DFT (r2SCAN) run on CoRh5 (Pmmm) finished: Drude plasma frequency = 5.27 eV, rms band velocity at the Fermi level = 3.30 ×10⁵ m/s, product of resistivity and mean free path = 6.57 ×10⁻¹⁶ Ω m², minimum plasma frequency = 4.14 eV, highest plasma frequency ωp in any direction = 6.71 eV, ρ × λ (best axis) = 4.47 ×10⁻¹⁶ Ω m²
DFT (r2SCAN) run on cubic ZrK2TeO6 (Fm-3m, #225) finished: ΔE(VB1–VB2) = 0.00 eV
r2SCAN+rVV10 run on monoclinic PbBaSiS4 (P21/m, #11) finished: Ba 5p electron count per atom (filled states) = 6.0, occupied Ba 5p band center relative to the valence band maximum = -12.02 eV, Pb 6s electron count per atom (filled states) = 2.0, occupied Pb 6s band center relative to the valence band maximum = -6.39 eV, Pb 6p electron count per atom (filled states) = 1.4, Si 3p electron count per atom (filled states) = 2.2
r2SCAN shifted to the HSE06 gap run on MgTeO3 (Pnma) finished: zero-frequency electronic refractive index = 2.08, ε_inf = 4.34, RI at 589 nm = 2.14, static electronic birefringence = 0.167, Δn(589 nm) = 0.186, Abbe coefficient = 27
DFT (r2SCAN) run on tetragonal Ga2CuIr4Ni (P4/mmm, #123) finished: Ni 3d electron count per atom (filled states) = 8.6, Ni 3d-band center vs. EF (occupied states) = -2.65 eV, Ir 5d electron count per atom (filled states) = 8.1, Ir 5d-band center vs. EF (occupied states) = -3.00 eV, Cu 3d electron count per atom (filled states) = 9.7, Cu 3d-band center vs. EF (occupied states) = -2.64 eV
r2SCAN+rVV10 run on tetragonal Cd2PCl (I-42d, #122) finished: ΔE(VB1–VB2) = 0.00 eV
DFT (r2SCAN) run on Hf2CoGe2 (C2/m) finished: 44 component of the elastic stiffness tensor in Voigt notation = 94.7 GPa, 55 component of the elastic stiffness tensor in Voigt notation = 77.2 GPa, 66 component of the elastic stiffness tensor in Voigt notation = 85.1 GPa, 15 component of the elastic stiffness tensor in Voigt notation = -4.7 GPa, 25 component of the elastic stiffness tensor in Voigt notation = 18.3 GPa, 35 component of the elastic stiffness tensor in Voigt notation = 11.1 GPa
hybrid DFT (HSE06) run on CsAuSe2 (Cmcm) finished: computed bandgap energy = 1.72 eV